At the PBEsol level, Se at infinite dilution in hcp magnesium shows a heat of solution of selenium on the magnesium sublattice of -0.84 eV, a ΔH_sol(Se on Mg site) at saturation of 1.69 eV and a relaxation volume of Se on the Mg site of -4.2 Å^3.